Computed values

| formula | case | functional | remark | result |
|---|---|---|---|---|
| clean (001) face of HfO2 in the monoclinic phase | N atom (bonded to 2 C and Hf; one of 2 alike) of intact adsorbed Hf(NMe2)4, coverage 0.95 per nm² | r²SCAN ΔSCF on r²SCAN+rVV10 geometries | its lab check passed, but had no case like this; the surface is metastable, as it has a lower form; partly dissociated, with a bond stretched by over 18%; includes a rearrangement of the slab | BE(N 1s) relative to E_vac of the surface prior to adsorption (single-line experimental calibration) 402.75 eV |
| NH2/H-terminated Si(100)-(2×1) (one of each per dimer, all NH2 on the same side of the dimer row) | surface N atom (bonded to 2 H and Si, and to Si of the adsorbate; level with the adsorbate-free surface's top heavy atom) beside intact adsorbed SiCl4, coverage 0.85 per nm² | HSE06 ΔSCF on r²SCAN+rVV10 geometries | its lab check passed, but had no case like this | BE(N 1s) relative to E_vac of the surface prior to adsorption (single-line experimental calibration) 403.85 eV |
| β-Si3N4(0001) with 6.0 NH2 and 6.0 NH per nm² | surface N atom (bonded to H and Si, and to Si of the adsorbate; donating an H bond to N; level with the adsorbate-free surface's top heavy atom) beside the adsorbed product of the step N-SiH2Cl* + N2H4 → N-SiH2(NHNH2)* + HCl (earlier: SiH2Cl2 binds at N-H and loses Cl as HCl), coverage 0.67 per nm² | PBEsol ΔSCF on r²SCAN+rVV10 geometries | its lab check passed, but had no case like this; the product may have lower forms | BE(N 1s) relative to E_vac of the surface prior to adsorption (single-line experimental calibration) 401.56 eV; ΔE_B(N 1s) relative to the substrate line 1.01 eV |
| hydroxylated anatase TiO2(001) surface (4.7 terminal OH/nm²) | N atom (in C4H13N2Si; bonded to 2 C and Si) of the adsorbed product of the step O-H* + SiH(NMe2)3 → O-SiH(NMe2)2* + HNMe2, coverage 0.78 per nm² | HSE06 ΔSCF on r²SCAN+rVV10 geometries | its lab check passed, but had no case like this; the real surface's full reconstruction is left out; the product may have lower forms | BE(N 1s) relative to E_vac of the surface prior to adsorption (single-line experimental calibration) 403.94 eV |
| SiO2(101) (α-cristobalite, single SiOH: 4.9 nm⁻²) | N atom (in C9H17N2O3Ti; bonded to 2 C and Ti; one of 2 alike) of the adsorbed product of the step O-Ti(C5H5)(NMe2)2* + O3 → O-Ti(NMe2)2(C5H5O3)* (earlier: TiCp(NMe2)3 binds at O-H and loses NMe2 as HNMe2), coverage 0.61 per nm² | r²SCAN ΔSCF on r²SCAN+rVV10 geometries | its lab check passed, but had no case like this; the product may have lower forms | BE(N 1s) relative to E_vac of the surface prior to adsorption (single-line experimental calibration) 403.75 eV |
| pristine GaN (10-10) facet | surface N atom (bonded to 3 Ga, and to Ta of the adsorbate; 0.1 Å above the adsorbate-free surface's top heavy atom; one of 2 alike) beside intact adsorbed TaCl5, coverage 1.01 per nm² | PBEsol ΔSCF on r²SCAN+rVV10 geometries | its lab check passed, but had no case like this; partly dissociated, with a bond stretched by over 18% | BE(N 1s) relative to E_vac of the surface prior to adsorption (single-line experimental calibration) 402.29 eV; ΔE_B(N 1s) relative to the substrate line 0.21 eV |
| Ta2O5 (amorphous, 4.7 surface OH per nm²) | N atom (in C5H16NSi, which has no bond to the surface; bonded to H, 2 C and Si; donating an H bond to O) of reacted SiMe3(NMe2) (turned into C5H16NSi (with H from the slab, with no bond to the surface)), coverage 0.79 per nm² | PBEsol ΔSCF on r²SCAN+rVV10 geometries | its lab check passed, but had no case like this; one small patch, and a learned potential made the glass; the surface is metastable, as it has a lower form; other products may be lower | BE(N 1s) relative to E_vac of the surface prior to adsorption (single-line experimental calibration) 405.85 eV |
| bare TiN(100) | surface N atom (bonded to 5 Ti, and to Ti of the adsorbate; 0.1 Å above the adsorbate-free surface's top heavy atom) beside intact adsorbed TiBr4, coverage 0.86 per nm² | RPBE ΔSCF on r²SCAN+rVV10 geometries | its lab check passed, but had no case like this | N 1s core-level binding energy (CLBE, Fermi-level reference, aligned to one measured peak) 397.58 eV; ΔE_B(N 1s) relative to the substrate line 0.37 eV |